First-principles data

With PET-OMAD-S (machine-learned potential), we obtain for MgHfP2 (space group R-3m) a shear modulus (Hill average) of 48.07 GPa, a Young's modulus (Hill average) of 122.5 GPa, an elastic constant C11 of 162.7 GPa, an elastic constant C12 of 45.63 GPa, an elastic constant C13 of 64.13 GPa and an elastic constant C33 of 142.0 GPa.

Calculations on GeCrO<sub>3</sub> (space group P-1) with PBE+U yield a lattice constant a of 4.970 Å, a lattice constant b of 5.087 Å and a lattice constant c of 5.448 Å.